Compound; Case; Functional; Remark; Result
dried a-SiO2 with strained, exposed Si sites and 1.4 free OH/nm²; "reaction MoO2Cl2 → MoO2Cl2* (in which the surface's O-Si bond parts) at a full inhibitor layer of aniline (bound by aniline → C6H6N* + H*; 1.4 per nm²), 1.45 nm² cell, gas at 10 Pa"; transition-state theory on optB88-vdW//r²SCAN+rVV10; "not checked against measurements; one patch of a glass that a learned potential made; the product can fall back, so it assumes a further step that takes 1 s; the slab has a lower form; with estimated vibrations"; "log10 of the net rate per site in s⁻¹ at 250 °C, for this reaction in the absence of competing ones -3.0; log10 of the net rate per site in s⁻¹ at 400 °C, for this reaction in the absence of competing ones -5.5; log10 of the net rate per site in s⁻¹ at 550 °C, for this reaction in the absence of competing ones -7.1"
amorphous Si3N4 with 4.3 F and 4.3 NH per nm²; reaction MoCl5 → MoCl4* + Cl* (opening one of the surface's Si-N bonds), 1.16 nm² cell, gas at 10 Pa; transition-state theory on r²SCAN+rVV10; "this method missed its lab check on sticking probabilities; its edge-sharing tetrahedra may be unusually reactive; one patch of a glass that a learned potential made; the product can fall back, so it assumes a further step that takes 1 s; the slab has a lower form; with estimated vibrations"; "log10 of the net rate per site in s⁻¹ at 150 °C, for this reaction in the absence of competing ones -3.0; log10 of the net rate per site in s⁻¹ at 250 °C, for this reaction in the absence of competing ones -5.0; log10 of the net rate per site in s⁻¹ at 350 °C, for this reaction in the absence of competing ones -6.4; log10 of the net rate per site in s⁻¹ at 450 °C, for this reaction in the absence of competing ones -7.4"
clean ruthenium (0001) surface; "reaction HfI4 → HfI4* (between the inhibitors) at a full inhibitor layer of bis(dimethylamino)dimethylsilane (bound by SiMe2(NMe2)2 → SiC6H17N2* + ½ H2; 1.9 per nm²), 1.57 nm² cell, gas at 10 Pa"; transition-state theory on optB88-vdW//r²SCAN+rVV10; "not checked against measurements; from a constrained structure, not a true saddle; the inhibitors move aside, over an unknown barrier; the top may be a constrained point on the way into the layer; with estimated vibrations"; "log10 of the net rate per site in s⁻¹ at 150 °C, for this reaction in the absence of competing ones -6.6; log10 of the net rate per site in s⁻¹ at 250 °C, for this reaction in the absence of competing ones -5.6; log10 of the net rate per site in s⁻¹ at 350 °C, for this reaction in the absence of competing ones -4.9"
hydroxylated monoclinic ZrO2(-111), with 4.5 bridging OH per nm²; "reaction C3H9Si* + H2O → C3H10OSi + H* at a full inhibitor layer of (dimethylamino)trimethylsilane (bound by SiMe3(NMe2) + H* → SiC3H9* + C2H7N; 3.0 per nm²), 1.33 nm² cell, gas at 10 Pa"; transition-state theory on optB88-vdW//r²SCAN+rVV10; "r2SCAN+rVV10 missed its lab check on layers' densities and losses; a lower path may exist; with estimated vibrations"; "log10 of the net rate per site in s⁻¹ at 150 °C, for this reaction in the absence of competing ones -6.0; log10 of the net rate per site in s⁻¹ at 250 °C, for this reaction in the absence of competing ones -4.9; log10 of the net rate per site in s⁻¹ at 350 °C, for this reaction in the absence of competing ones -4.1; log10 of the net rate per site in s⁻¹ at 450 °C, for this reaction in the absence of competing ones -3.5"
amorphous HfO2 with 6.7 OH/nm²; "reaction MoO2Cl2 → MoO2Cl* + Cl* at a full inhibitor layer of 3-hexyne (bound by hexyne + H* → C6H11*; 2.5 per nm²), 1.19 nm² cell, gas at 10 Pa"; transition-state theory on HSE06-D3(BJ)//r²SCAN+rVV10; "not checked against measurements; from a constrained structure, not a true saddle; one patch of a glass that a learned potential made; the product can fall back, so it assumes a further step that takes 1 s; the true top may be higher; with estimated vibrations"; "log10 of the net rate per site in s⁻¹ at 250 °C, for this reaction in the absence of competing ones -6.8; log10 of the net rate per site in s⁻¹ at 400 °C, for this reaction in the absence of competing ones -8.3; log10 of the net rate per site in s⁻¹ at 550 °C, for this reaction in the absence of competing ones -9.3"
clean molybdenum (110) surface; "reaction [O]* + Mo(NMe2)4 → NMe2* + [O]Mo(NMe2)3 (Mo(NMe2)4 = tetrakis(dimethylamido)molybdenum) at a full inhibitor layer of acetic acid (bound by AcOH → C2H3O* + O* + ½ H2; 3.9 per nm²), 1.54 nm² cell, gas at 10 Pa"; transition-state theory on optB88-vdW//r²SCAN+rVV10; "not checked against measurements; from a constrained structure, not a true saddle; the adsorbed precursor is ionized, so this holds only at about one per cell; the true top may be higher; with estimated vibrations"; "log10 of the net rate per site in s⁻¹ at 150 °C, for this reaction in the absence of competing ones -8.6; log10 of the net rate per site in s⁻¹ at 250 °C, for this reaction in the absence of competing ones -7.4; log10 of the net rate per site in s⁻¹ at 350 °C, for this reaction in the absence of competing ones -7.1"
amorphous Al2O3 with 7.2 OH/nm²; "reaction C3H9OSi* + H2O → C3H10OSi + OH* at a full inhibitor layer of (dimethylamino)trimethylsilane (bound by SiMe3(NMe2) + H* → SiC3H9* + C2H7N; 2.7 per nm²), 1.11 nm² cell, gas at 10 Pa"; transition-state theory on r²SCAN+rVV10; "this method missed its lab check on layers' densities and losses; a higher saddle may lie on the way; one patch of a glass that a learned potential made; other bonds change too; the slab has a lower form"; "log10 of the net rate per site in s⁻¹ at 150 °C, for this reaction in the absence of competing ones -4.2; log10 of the net rate per site in s⁻¹ at 250 °C, for this reaction in the absence of competing ones -3.3; log10 of the net rate per site in s⁻¹ at 350 °C, for this reaction in the absence of competing ones -2.7; log10 of the net rate per site in s⁻¹ at 450 °C, for this reaction in the absence of competing ones -2.2"
clean cobalt (0001) surface; reaction Mo(MeCp)(CO)2(NO) → Mo(MeCp)(CO)2* + NO* (Mo(MeCp)(CO)2(NO) = dicarbonyl(methylcyclopentadienyl)(nitrosyl)molybdenum), 0.84 nm² cell, gas at 10 Pa; transition-state theory on rev-vdW-DF2//r²SCAN+rVV10; "this method missed its lab check on sticking probabilities; a higher saddle may lie on the way; other bonds change too; the product can fall back, so it assumes a further step that takes 1 s; with estimated vibrations"; "log10 of the net rate per site in s⁻¹ at 150 °C, for this reaction in the absence of competing ones 3.1; log10 of the net rate per site in s⁻¹ at 250 °C, for this reaction in the absence of competing ones 2.7; log10 of the net rate per site in s⁻¹ at 350 °C, for this reaction in the absence of competing ones 2.4; log10 of the net rate per site in s⁻¹ at 450 °C, for this reaction in the absence of competing ones 2.2"
amorphous TiO2 with 4.1 OH/nm²; "reaction Hacac → acac* + H* (by O-H scission; Hacac = acetylacetone (enol)), 1.46 nm² cell, gas at 10 Pa"; transition-state theory on optB88-vdW//r²SCAN+rVV10; "r2SCAN+rVV10 missed its lab check on sticking probabilities; no saddle was found; one patch of a glass that a learned potential made; the product can fall back, so it assumes a further step that takes 1 s"; "log10 of the net rate per site in s⁻¹ at 150 °C, for this reaction in the absence of competing ones -0.1; log10 of the net rate per site in s⁻¹ at 250 °C, for this reaction in the absence of competing ones -2.9; log10 of the net rate per site in s⁻¹ at 350 °C, for this reaction in the absence of competing ones -4.7; log10 of the net rate per site in s⁻¹ at 450 °C, for this reaction in the absence of competing ones -6.1"
amorphous Ta2O5 with 4.7 OH per nm²; "reaction O-[C3H9Si]* + MoO2Cl2 → O-MoOCl2(O[C3H9Si])* at a full inhibitor layer of (dimethylamino)trimethylsilane (bound by SiMe3(NMe2) + H* → SiC3H9* + C2H7N; 3.9 per nm²), less one molecule per cell,, 1.27 nm² cell, gas at 10 Pa"; transition-state theory on optB88-vdW//r²SCAN+rVV10; "not checked against measurements; one patch of a glass that a learned potential made; the product can fall back, so it assumes a further step that takes 1 s; the slab has a lower form; with estimated vibrations"; "log10 of the net rate per site in s⁻¹ at 250 °C, for this reaction in the absence of competing ones -11.0; log10 of the net rate per site in s⁻¹ at 400 °C, for this reaction in the absence of competing ones -10.0; log10 of the net rate per site in s⁻¹ at 550 °C, for this reaction in the absence of competing ones -10.6"
clean tungsten (110) surface; "reaction Hf(NMe2)4 → C8H23HfN4* + H* (by C-H scission; Hf(NMe2)4 = tetrakis(dimethylamido)hafnium) at a full inhibitor layer of benzenethiol (bound by PhSH → C6H5* + S* + ½ H2; 2.0 per nm²), less one molecule per cell,, 1.48 nm² cell, gas at 10 Pa"; transition-state theory on r²SCAN+rVV10; "not checked against measurements; assumes that the H is carried off; with estimated vibrations"; "log10 of the net rate per site in s⁻¹ at 150 °C, for this reaction in the absence of competing ones 4.1; log10 of the net rate per site in s⁻¹ at 250 °C, for this reaction in the absence of competing ones 4.1; log10 of the net rate per site in s⁻¹ at 350 °C, for this reaction in the absence of competing ones 3.8"
TiN(111), with a full layer of O in the places of the next N, and H on one O in three; reaction O-H* + MoCl5 → O-MoCl4* + HCl, 0.93 nm² cell, gas at 10 Pa; transition-state theory on r²SCAN+rVV10; "this method missed its lab check on sticking probabilities; includes a rearrangement of the surface; the saddle may be that of another motion"; "log10 of the net rate per site in s⁻¹ at 150 °C, for this reaction in the absence of competing ones 2.7; log10 of the net rate per site in s⁻¹ at 250 °C, for this reaction in the absence of competing ones 4.1; log10 of the net rate per site in s⁻¹ at 350 °C, for this reaction in the absence of competing ones 4.1; log10 of the net rate per site in s⁻¹ at 450 °C, for this reaction in the absence of competing ones 4.1"
Cu2O(100) with 5.6 bridging OH per 100 Å² (model for the native oxide on copper); "reaction Ru(tmm)(CO)3 → C7H5O3Ru* + H* (by C-H scission; Ru(tmm)(CO)3 = tricarbonyl(trimethylenemethane)ruthenium), 1.43 nm² cell, gas at 10 Pa"; transition-state theory on r²SCAN+rVV10; "this method missed its lab check on sticking probabilities; a by-product's leaving isn't counted; a lower path may exist; the product can fall back, so it assumes a further step that takes 1 s; with estimated vibrations"; "log10 of the net rate per site in s⁻¹ at 150 °C, for this reaction in the absence of competing ones -10.7; log10 of the net rate per site in s⁻¹ at 250 °C, for this reaction in the absence of competing ones -11.0; log10 of the net rate per site in s⁻¹ at 350 °C, for this reaction in the absence of competing ones -11.4; log10 of the net rate per site in s⁻¹ at 450 °C, for this reaction in the absence of competing ones -11.7"